Simulation summary

Within rMS-RPBEl, Bi substituting for Sb (BiSb) in Pd6SiSb2 (space group P31m) (substituted fraction x = 1/12) is found to have a density of states N(E) averaged over approximately EF ± 0.4 eV of 0.333 states/eV per atom. Within HSE06, W2TiMoTe8 (space group P-6m2) is found to have a density of states N(E) averaged over approximately EF ± 0.4 eV of 0.124 states/eV per atom.